LaRh2Ge2 (I4/mmm): calculated and measured properties

Lattice constant c. Calculations give 10.63 Å with r²SCAN and 10.56 Å with GGA-PBEsol. Measurements give 10.541 Å (CeAl2Ga2 type).

Lattice constant a. Calculations give 4.151 Å with GGA-PBEsol and 4.192 Å with r²SCAN. In the lab it is 4.184 Å (CeAl2Ga2 type).